Relaxed structures from a DFT study of a vacancy of Mo next to interstitial H in MoS2 (P63/mmc); 2H polytype, at the measured lattice

They can include metastable forms, forms that only their symmetry keeps from distorting, and reference structures, such as a clean host or a free molecule. Many lattices were held, and may come from another functional. Learned potentials proposed many of the starting structures, and made any amorphous part.

A supercell with the defect (1 H, 39 Mo and 80 S atoms, charge -3), relaxed in r2SCAN:
120
Lattice="12.676 0 0 1.5845 -2.7444 -12.324 1.5845 13.7222 0" pbc="T T T"
S 3.17 -1.84 -10.801
S 6.337 -1.788 -10.809
S 9.511 -1.781 -10.808
S 12.667 -1.826 -10.799
S 4.743 0.912 -10.806
S 11.087 0.949 -10.803
S 14.263 0.896 -10.803
S 7.928 0.958 -10.802
S 3.165 3.629 -10.813
S 6.3 3.638 -10.806
S 12.711 3.635 -10.806
S 9.507 3.736 -10.784
S 4.717 6.374 -10.811
S 7.833 6.361 -10.806
S 11.184 6.361 -10.813
S 14.292 6.375 -10.811
S 3.166 9.142 -10.803
S 6.36 9.129 -10.799
S 12.655 9.134 -10.8
S 9.509 9.116 -10.64
Mo 7.925 -0.869 -9.252
Mo 7.851 4.594 -9.255
Mo 11.16 4.595 -9.256
Mo 3.166 7.3 -9.25
Mo 6.297 7.275 -9.262
Mo 12.713 7.278 -9.265
Mo 4.758 10.051 -9.252
Mo 7.912 10.126 -9.261
Mo 11.104 10.13 -9.261
Mo 14.252 10.059 -9.252
Mo 1.585 -0.926 -9.247
Mo 4.746 -0.901 -9.246
Mo 11.092 -0.877 -9.247
Mo 3.164 1.816 -9.245
Mo 6.318 1.826 -9.246
Mo 12.691 1.82 -9.246
Mo 9.508 1.879 -9.247
Mo 4.722 4.546 -9.248
Mo 14.286 4.547 -9.249
S 11.148 6.387 -7.752
S 1.586 0.896 -7.689
S 4.742 0.914 -7.685
S 7.928 0.956 -7.692
S 11.087 0.952 -7.691
S 3.165 3.634 -7.678
S 6.305 3.643 -7.691
S 12.706 3.64 -7.693
S 9.507 3.74 -7.716
S 4.725 6.381 -7.693
S 7.857 6.383 -7.745
S 14.282 6.383 -7.694
S 3.166 9.144 -7.701
S 6.357 9.127 -7.719
S 12.657 9.131 -7.719
S 9.508 9.15 -7.711
S 4.754 11.878 -7.696
S 7.92 11.936 -7.696
S 11.099 11.943 -7.697
S 14.252 11.892 -7.698
H 9.506 10.035 -6.682
S 1.588 -0.919 -4.623
S 4.756 -0.918 -4.617
S 7.921 -0.918 -4.618
S 11.089 -0.916 -4.623
S 3.171 1.826 -4.629
S 6.339 1.828 -4.626
S 9.505 1.831 -4.63
S 12.676 1.827 -4.632
S 1.585 4.577 -4.637
S 4.755 4.578 -4.634
S 7.921 4.582 -4.639
S 11.092 4.581 -4.642
S 3.171 7.325 -4.63
S 6.34 7.324 -4.633
S 9.506 7.326 -4.631
S 12.675 7.323 -4.636
S 4.756 10.064 -4.621
S 7.917 10.066 -4.607
S 11.096 10.068 -4.61
S 14.261 10.063 -4.625
Mo 1.585 0.915 -3.072
Mo 4.754 0.915 -3.067
Mo 7.922 0.916 -3.068
Mo 11.091 0.917 -3.073
Mo 3.169 3.661 -3.079
Mo 6.339 3.662 -3.076
Mo 9.507 3.665 -3.08
Mo 12.675 3.662 -3.082
Mo 1.583 6.407 -3.078
Mo 4.757 6.408 -3.075
Mo 7.922 6.408 -3.077
Mo 11.092 6.407 -3.078
Mo 6.334 9.145 -3.059
Mo 9.508 9.148 -3.059
Mo 12.679 9.147 -3.065
Mo 3.171 9.151 -3.068
Mo 4.756 11.891 -3.062
Mo 7.923 11.895 -3.056
Mo 11.091 11.896 -3.059
Mo 14.26 11.894 -3.068
S 3.167 1.834 -1.518
S 6.339 1.835 -1.514
S 9.508 1.837 -1.519
S 12.675 1.835 -1.52
S 1.583 4.575 -1.525
S 4.754 4.576 -1.522
S 7.924 4.579 -1.521
S 11.092 4.577 -1.525
S 3.169 7.317 -1.517
S 6.337 7.317 -1.509
S 9.509 7.317 -1.51
S 12.676 7.315 -1.516
S 1.585 10.065 -1.511
S 4.753 10.06 -1.502
S 7.921 10.061 -1.499
S 11.093 10.061 -1.501
S 3.168 12.81 -1.511
S 6.34 12.811 -1.499
S 9.505 12.812 -1.499
S 12.678 12.813 -1.509
